r2SCAN gives BaSr₃Zn (Pm3̄m) an average interband ε₂ between 800 and 2500 nm of 27.

r2SCAN predicts that CuErP₂ (Pnma) has an average interband ε₂ between 800 and 2500 nm of 12.

r2SCAN predicts that Mn₂TiW (P4/mmm) has an average interband ε₂ between 800 and 2500 nm of 18.

r2SCAN gives La2NiCu3Si4 (P-4m2) an average interband ε₂ between 800 and 2500 nm of 17.

r2SCAN predicts that Ti5Ru6Sb (Immm) has an average interband ε₂ between 800 and 2500 nm of 20.

r2SCAN gives ordered Hf₂Sn₀.₅Ge₀.₅ (P4/mcc) an average interband ε₂ between 800 and 2500 nm of 24.

r2SCAN gives SrCaSn2 (Pmc21) an average interband ε₂ between 800 and 2500 nm of 7.9.

r2SCAN predicts that AgMgZr₂ (P4mm) has an average interband ε₂ between 800 and 2500 nm of 35.

r2SCAN predicts that Co₄Ge₁₂Ho₇In (P4/m) has an average interband ε₂ between 800 and 2500 nm of 27.

r2SCAN gives Mo₃Si₄Ti₂ (P2₁/c) an average interband ε₂ between 800 and 2500 nm of 47.

r2SCAN gives Ge₄Rh₆Sc (P6̄m2) an average interband ε₂ between 800 and 2500 nm of 39.

r2SCAN predicts that RhS₆Ta₃ (P6₃22) has an average interband ε₂ between 800 and 2500 nm of 16.

r2SCAN gives InNbNi₄ (Cmcm) an average interband ε₂ between 800 and 2500 nm of 41.

r2SCAN gives Fe2PtCu (P4/mmm) an average interband ε₂ between 800 and 2500 nm of 39.

r2SCAN predicts that Ru₂Ti₃ (P4/mmm) has an average interband ε₂ between 800 and 2500 nm of 33.

r²SCAN+rVV10 predicts that GeP₃Te₃Y₈ (R3̄m) has an average interband ε₂ between 800 and 2500 nm of 9.4.

r2SCAN predicts that EuSn (Cmcm) has an average interband ε₂ between 800 and 2500 nm of 11.

r2SCAN predicts that Sm3Ru (Pnma) has an average interband ε₂ between 800 and 2500 nm of 42.

r2SCAN gives Al₄GaPd (I4₁/amd) an average interband ε₂ between 800 and 2500 nm of 19.

r2SCAN gives Al₂MgY₄Zn (R3̄m) an average interband ε₂ between 800 and 2500 nm of 21.

r2SCAN gives AuNiTa (C2/m) an average interband ε₂ between 800 and 2500 nm of 21.

r2SCAN predicts that NbPd₂Ru (Pmma) has an average interband ε₂ between 800 and 2500 nm of 57.

r2SCAN predicts that AgSe2 (Pnnm) has an average interband ε₂ between 800 and 2500 nm of 7.5.

r2SCAN gives Co4Ni5 (I4/mmm) an average interband ε₂ between 800 and 2500 nm of 47.

r2SCAN predicts that Ru2Ir (Cm) has an average interband ε₂ between 800 and 2500 nm of 47.

r2SCAN gives FeRh₇ (Fm3̄m) an average interband ε₂ between 800 and 2500 nm of 86.

r2SCAN gives IrTa₅W₄ (P4/mmm) an average interband ε₂ between 800 and 2500 nm of 57.

r2SCAN predicts that Ir₃Ni (P6̄m2) has an average interband ε₂ between 800 and 2500 nm of 86.

r2SCAN gives Ag₆PdPt₂ (C2/m) an average interband ε₂ between 800 and 2500 nm of 26.

r2SCAN predicts that TaPtZn (P-62m) has an average interband ε₂ between 800 and 2500 nm of 30.

r2SCAN predicts that Hf₂ScZr₃ (P6̄2m) has an average interband ε₂ between 800 and 2500 nm of 41.

r2SCAN predicts that Co₂NbPd (P4/mmm) has an average interband ε₂ between 800 and 2500 nm of 29.